Simulation summary

hexagonal Fe$_2$Co (space group P$\bar{6}$m2), (11$\bar{2}$0) slab, 6.1 Å slab; HSEsol (remark: doubtful); vacuum work function 4.00 eV
monoclinic Ta$_4$In (space group C2/m), (100) slab, 20.3 Å slab; DFT-r2SCAN; vacuum work function 4.26 eV
rhombohedral IrPt$_2$Sn$_4$ (space group R$\bar{3}$m), (10$\bar{1}$1) slab, 10.9 Å slab; DFT-HSE06; vacuum work function 4.32 eV
monoclinic PdSnSe$_3$ (space group P2$_1$/m), 2D slab, 2L; optB88-vdW; vacuum work function 5.25 eV
monoclinic Au$_5$Ag$_2$ (space group C2/c), (100) slab, 12.8 Å slab; HISS; vacuum work function 4.84 eV
Au3In2Sn (space group P21/m), (010) surface, 7.7 Å film; MS-B86bl; vacuum work function 3.86 eV
cubic HfGe (space group Fm$\bar{3}$m), (001) slab, 16.1 Å slab; DFT-r2SCAN; vacuum work function 4.42 eV
Ag$_3$Cu, (110) slab, slab thickness ca. 8 Å, Miller indices {100} in the underlying cubic lattice, Au substitution at the outermost Ag positions; DFT-HSE06; vacuum work function 4.61 eV
tetragonal Ta$_2$Nb (space group I4/mmm), (100) slab, 11.5 Å slab; DFT-PBEsol; vacuum work function 3.79 eV
CmAs, (001) slab, ≈12-Å-thick layer; DFT-r2SCAN; vacuum work function 3.84 eV
BaMg2Ge2, (100) film, about 9 Å thick, with Cd for the outermost Mg; optB86b-vdW; vacuum work function 3.52 eV
orthorhombic YNiAl$_3$ (space group Pnma), (010) slab, 4.0 Å slab; DFT-r2SCAN; vacuum work function 3.84 eV
orthorhombic Ir$_2$Rh (space group Immm), (001) slab, 16.2 Å slab; DFT (LDA); vacuum work function 4.87 eV
tetragonal ZrTa$_2$N (space group P4/nmm), (100) slab, 8.2 Å slab; BEEF-vdW; vacuum work function 3.75 eV
WNi2 (space group P6/mmm), (10-10) surface, 3.5 Å film; DFT-PBEsol; vacuum work function 5.01 eV
hexagonal Nb$_2$ZnAl$_3$ (space group P6$_3$/mmc), (10$\bar{1}$0) slab, 13.3 Å slab; optB88-vdW; vacuum work function 4.43 eV
monoclinic Mg$_2$IrZn$_2$ (space group C2/c), (001) slab, 6.6 Å slab; r2SCAN+SOC; vacuum work function 3.59 eV
orthorhombic VNiSi (space group Pnma), (100) slab, 8.9 Å slab; PBEsol+SOC; vacuum work function 4.83 eV
Ir3Pt (space group P4/mmm), (110) surface, 9.6 Å film; DFT-HSE06; vacuum work function 5.74 eV
FePt4Zn (space group P4/mmm), (110) surface, 3.9 Å film; DFT-r2SCAN; vacuum work function 5.22 eV
WTi3Mo2C6 (space group C2/m), (100) surface, 13.7 Å film; DFT-r2SCAN; vacuum work function 3.97 eV
trigonal LaIrCoO$_6$ (space group P312), (11$\bar{2}$0) slab, 10.1 Å slab; DFT-r2SCAN (remark: doubtful: the run may have ended in a false, metastable or unconverged electronic or spin state); vacuum work function 5.98 eV
tetragonal SrRuIrGa$_2$ (space group I$\bar{4}$m2), (100) slab, 6.4 Å slab; DFT-HSE06; vacuum work function 3.93 eV
tetragonal WTiO$_4$ (space group I4$_1$md), (110) slab, 9.5 Å slab; DFT-HSE06; vacuum work function 4.71 eV
Sc6MoAs2 (space group P-62m), (10-10) surface, 12.6 Å film; WC; vacuum work function 2.34 eV
Ti2SiAsTe2, neutral Te vacancy in a sheet, 24-atom cell; BEEF-vdW (remark: doubtful); vacuum work function 4.74 eV
orthorhombic MnCoAlB$_2$ (space group Amm2), (010) slab, 7.2 Å slab; DFT-r2SCAN (remark: doubtful); vacuum work function 4.65 eV
tetragonal WPtCu (space group P4/nmm), (100) slab, 6.9 Å slab; vdW-DF; vacuum work function 4.38 eV
tetragonal Mg$_4$PdAl (space group I422), (100) slab, 6.7 Å slab; r2SCAN+rVV10; vacuum work function 3.36 eV
hexagonal ZrMn$_6$Ge$_6$ (space group P6/mmm), (10$\bar{1}$1) slab, 3.8 Å slab; DFT-PBEsol; vacuum work function 4.61 eV
hexagonal Co$_4$PdNi (space group P$\bar{6}$m2), (11$\bar{2}$0) slab, 7.6 Å slab; DFT-HSE06; vacuum work function 4.38 eV
Ta$_2$WCu, (110) slab, t ≈ 9 Å, outermost Cu atoms replaced with Pt; HISS; vacuum work function 5.13 eV